{"compound": "Cu3Au-type TiPt3", "method": "WC", "energy of formation [eV/atom]": -0.9}
{"compound": "Mn3Pt20P6", "space_group": "Fm-3m", "method": "DFT-PBE", "energy of formation [eV/atom]": -0.3}
{"compound": "CdGeSe2", "system": "nanosheet", "method": "DFT-PBEsol", "energy of formation [eV/atom]": -0.1}
{"compound": "Ga4TeSe2S", "space_group": "P3m1", "method": "PBE+D4", "remark": "doubtful: it includes the strain energy of another functional's geometry", "energy of formation [eV/atom]": -0.5}